DFT results

| Crystal | Space group | Case | Theory | Work function [eV] | measured |
|---|---|---|---|---|---|
| hexagonal GaZr4C3 | P6_3/mmc | (10-10) surface, Ga (out of Zr2GaC2) termination above 2 Zr (out of Zr4C2), 2 C (out of Zr2GaC2), Zr2Ga (out of Zr2GaC2), Zr2C2 (out of Zr4C2), Zr2C2 (out of Zr2GaC2) and Zr2GaC2 | DFT (r2SCAN) | 3.42 | - |
| tetragonal ZnAg2Ca3 | P4/mmm | (001) surface, Ca termination above Ag, Ca and Zn | DFT (r2SCAN) | 3.12 | - |
| tetragonal NbPtMgO6 | P4_2nm | (100) surface, 3 O termination above MgPtNb | DFT (r2SCAN) | 7.22 | - |
| trigonal Pt2MgCaSi2 | P-3m1 | (10-10) surface, a half layer of CaMg termination above PtSi | DFT (r2SCAN) | 3.26 | - |
| monoclinic WN | Cm | (001) surface, N termination above W | DFT (r2SCAN) | 3.91 | WN (phase not stated): work function 5 eV (capacitor top electrode material) |
| monoclinic Mn3WSc2 | C2/m | (110) surface, Sc termination above WMn2 | DFT (r2SCAN) | 2.71 | - |
| tetragonal Ga5CoEr | P4/mmm | (101) surface, Ga termination above Ga and CoGa | DFT (r2SCAN) | 4.55 | - |
| rhombohedral TaTiC2 | R-3m | (0001) surface, a half layer of Ti termination above C | DFT (r2SCAN) | 2.92 | - |
| tetragonal Al4FeMn | P4/mmm | (100) surface, FeAl2 termination above MnAl2 | DFT (r2SCAN) | 4.16 | - |
| cubic OsCaBa2O6 | Fm-3m | (110) surface, 2 O termination above Ba2CaOsO2 | DFT (r2SCAN) | 3.60 | - |
| Hf5Si3 | P63/mcm | (10-11) surface, ending in 2 Hf over Si | DFT (r2SCAN) | 3.47 | - |
| tetragonal Al2CoMn | P4/mmm | (100) surface, MnCo termination above 2 Al | DFT (r2SCAN) | 4.01 | - |